{"compound": "reaction of aqueous HF plus H₃O⁺ that breaks the Zr–N bond in a ZrF₃-NH₂ cluster representing the oxidized surface of zirconium nitride", "system": "reactants plus 3 explicit H2O, preformed etchant complex conc. 1 M, incoming group attaches to the metal first", "method": "B3LYP-D4/C-PCM", "remark": "this method missed its lab check; the metal has fewer neighbors than in many solids, so may react far more easily than its film; the metal may hold too few waters; ωB97M-V's barriers on metals are below measured ones", "Gibbs free energy increase at 25 °C between the two points that define the ωB97M-V barrier [kJ/mol]": 62.4}
{"compound": "aqueous-phase scission of the Si-C linkage by NH₂O⁻ in the Si(OSiH₃)₂(OH)-CH₃ cluster representing an organosilicate low-κ dielectric", "system": "plus 3 explicit H2O, etchant conc. 1 M, proceeding associatively", "method": "B3LYP-D4/C-PCM", "remark": "this method missed its lab check; B3LYP-D4 and ωB97M-V disagree, so the saddle may be misplaced", "Gibbs free energy increase at 25 °C between the two points that define the ωB97M-V barrier [kJ/mol]": 186.5}